Calculated properties

K4 Nb8 O34 P4 Si1 (P-4m2) | r2SCAN meta-GGA | electron density of states mass 4.6 m_e | effective density of conduction states at 300 K 2.5e+20 per cm³ | distance to the next conduction band 0.36 eV | hole mass 8.4 m_e | hole density of states mass 7.2 m_e | effective density of valence states at 300 K 4.9e+20 per cm³
Fr2Rb3AtO6 (C2/m) | r2SCAN meta-GGA | distance to the next valence band 0.00 eV
F3 Mn2 O1 (Cmcm) | r2SCAN+U | other spins edge below the valence band top 1.97 eV | other spins edge above the conduction band bottom 2.59 eV
B4 Nd2 Ni5 (C2/m) | r2SCAN meta-GGA | width of hyperbolic range 0.00 eV | mean interband ε2 from 800 to 2500 nm 34
Ag3 S8 Sc3 Zr1 (R-3m) | r2SCAN meta-GGA | field gradient Vzz (Zr) 1.38 ×10²¹ V/m² | field gradient's asymmetry (Zr) 0.00 | quadrupole coupling size (Zr) 5.88 MHz | highest NQR line (Zr) 1.76 MHz
Al2 Ca3 Ga3 (Cmcm) | r2SCAN meta-GGA | interband ε2 (0.5 eV) 33 | interband ε2 (0.75 eV) 24 | interband ε2 (1 eV) 26 | interband ε2 (1.25 eV) 28 | interband ε2 (1.5 eV) 29 | interband ε2 (2 eV) 25
Sr2Pd3P3 (Immm) | r2SCAN meta-GGA | elastic constant (C11) 168 GPa | elastic constant (C12) 63.4 GPa | elastic constant (C13) 81.8 GPa | elastic constant (C22) 140 GPa | elastic constant (C23) 63.1 GPa | elastic constant (C33) 183 GPa
Li8 Pu1 S6 (R-3) | r2SCAN shifted to the HSE06 gap | refractive index at 589 nm (across c) 2.33 | refractive index at 589 nm (along c) 2.34
Er1 Na1 O6 Si2 (C2/c) | r2SCAN meta-GGA | electron density of states mass 0.46 m_e | effective density of conduction states at 300 K 7.8e+18 per cm³ | distance to the next conduction band 1.53 eV | hole mass 2.6 m_e | hole density of states mass 2.7 m_e | effective density of valence states at 300 K 1.1e+20 per cm³
TmPd2Si2 (I4/mmm) | r2SCAN meta-GGA | absorption of a small sphere in water (400 to 700 nm) 27 μm²/μm³ | absorption of a small sphere in water (700 to 1350 nm) 5.6 μm²/μm³
Ge1 Hf9 Mo4 (P63/mmc) | r2SCAN meta-GGA | mean Bader charge (Hf) 0.85 e | mean Bader charge (Mo) -1.36 e | mean Bader charge (Ge) -2.18 e
Rh1 Zr3 (P4/mmm) | r2SCAN meta-GGA | permittivity at 633 nm (ε1) -9.6 | permittivity at 633 nm (ε2) 27
BaIrIn (P21/c) | r2SCAN meta-GGA | calculated band gap with spin-orbit coupling 0.00 eV
Al1 Ge1 Mo6 (Pm-3) | r2SCAN meta-GGA | reflectance (450 nm) 57 % | reflectance (550 nm) 59 % | reflectance (633 nm) 59 % | reflectance (650 nm) 59 %
Ag1 Cl6 Pd1 Rb1 (P312) | r2SCAN+rVV10 | electron mass (in the ab plane) 6.8 m_e | electron mass (along c) 6.3 m_e
Ag2 F7 Pd1 (C2/c) | r2SCAN shifted to the HSE06 gap | calculated onset above band gap 0.02 eV | onset of direct absorption at 10 per μm 1.26 eV | direct absorption at 589 nm 14 per μm | efficiency of an ideal solar cell 0.5 μm thick by direct absorption 28.6 %
α-GeS | r2SCAN+rVV10 shifted to the HSE06 gap | refractive index at 589 nm (along a) 3.87 | refractive index at 589 nm (along b) 3.69 | refractive index at 589 nm (along c) 3.67 [lab value: refractive index = 3.267 (at 589 nm)]
Rh3 Sb4 U3 (I-43d) | r2SCAN meta-GGA | formation energy -0.73 eV/atom
ordered Bi2Te0.5S2.5 (C2/m) | r2SCAN+rVV10 shifted to the HSE06 gap | calculated onset above band gap 0.12 eV | onset of direct absorption at 10 per μm 1.35 eV | direct absorption at 589 nm 59 per μm | efficiency of an ideal solar cell 0.5 μm thick by direct absorption 29.5 %
ordered SrSe0.5S0.5 (P4/nmm) | r2SCAN+rVV10 | electrons per atom (filled shells, Se 4p) 5.5 | band centre from the valence band top (filled shells, Se 4p) -1.13 eV | electrons per atom (filled shells, S 3p) 5.5 | band centre from the valence band top (filled shells, S 3p) -1.31 eV
Sc3HfIr4 (I4/mmm) | r2SCAN meta-GGA | formation energy -1.09 eV/atom
Ag5 Ba6 Sn1 (Immm) | r2SCAN meta-GGA | absorption of a small sphere in water (400 to 700 nm) 23 μm²/μm³ | absorption of a small sphere in water (700 to 1350 nm) 11 μm²/μm³
La1 Ru1 Si1 (P4/nmm) | r2SCAN meta-GGA | states at the Fermi level 0.73 per eV per atom
Ba6 S2 Se1 Te3 (C2/m) | r2SCAN+rVV10 | bulk modulus 38 GPa